Formula  Space group  Case  Functional  Remark  Result  experiment
ordered Sc$_{0.8}$In$_{0.2}$N  C2/m, No. 12  -2% [100] uniaxial strain  DFT-PBEsol  -  unit cell dimension a 10.32 Å; length of lattice vector b 3.203 Å; lattice parameter c 7.780 Å; crystallographic density D$_x$ 5.366 g/cm³; ⟨d$_{NN}$⟩ 2.199 Å; shortest center-to-vertex distance in the Sc coordination polyhedron 2.180 Å  -
Ni2AgIn  P-6m2  -1.5% biaxial strain in the (0001) plane  MACE-MPA-0 (machine-learned potential)  -  V/N 16.4 Å³/atom  -
rutile SnO$_2$  -  -  PW91  -  computed direct band gap 0.659 eV  band gap 3.7 eV (n-type)
Co1 Pd1 Ru1 Si6  I4mm, No. 107  -  DFT-PBE  -  heat of formation -0.33 eV atom⁻¹  -
Bi2 Li1 O7 Sc1  C2, No. 5  -  DFT-PBE  -  heat of formation -1.52 eV atom⁻¹  -
Ba3Ru2O7  I4/mmm  -2% uniaxial strain along [001]  MACE-MPA-0 (machine-learned potential)  -  V/N 14.8 Å³/atom  -
ordered Sc$_{0.5}$In$_{0.5}$N  R-3m, No. 166  -  WC  without LO-TO splitting  top zone-centre optical mode 576 1/cm  -
ordered LuSc$_{0.5}$In$_{0.5}$N$_2$  I-4m2, No. 119  -2.25% (110) biaxial strain  DFT-PBEsol  -  strain energy 17.63 meV/atom; mean in-plane stress σ$_∥$ (positive = tensile) -9.925 GPa  -
C1 Ge7  Amm2, No. 38  -  DFT-r2SCAN  -  crystallographic density D$_x$ 5.129 g/cm³; ⟨d$_{NN}$⟩ 2.247 Å; unit cell dimension a 3.819 Å; length of lattice vector b 9.602 Å; lattice parameter c 9.191 Å; average C-site bond length (4 nearest neighbors) 2.142 Å  -
O1 Pt1 S1  P3m1, No. 156  -  rVV10  -  crystallographic density D$_x$ 9.085 g/cm³; ⟨d$_{NN}$⟩ 2.248 Å; unit cell dimension a 3.413 Å; lattice parameter c 4.406 Å; average S-site bond length (6 nearest neighbors) 2.627 Å  -
Hf1 O8 V3  Cmmm, No. 65  -  WC  -  magnetization M 0.25 μB per atom  -
Al1 Ga4 N1 P4  R3m, No. 160  -  DFT-r2SCAN  -  conduction-band effective mass 0.17 mₑ  -